Calculations on silver cadmium iodide in I-42m, tetragonal (+2.4% biaxial strain in the (100) plane) with r2SCAN+D4 yield a calculated direct band gap of 2.180 eV.